{"compound": "Au4ZnBi", "space_group": "#123", "method": "r²SCAN", "interband ε2 at 0.5 eV": 103, "interband ε2 at 0.75 eV": 78, "interband ε2 at 1 eV": 72, "interband ε2 at 1.25 eV": 45, "interband ε2 at 1.5 eV": 30, "interband ε2 at 2 eV": 14}
{"compound": "MgHfCoIr", "space_group": "F-43m", "method": "r²SCAN", "interband ε2 at 3 eV": 11, "interband ε2 at 5 eV": 11}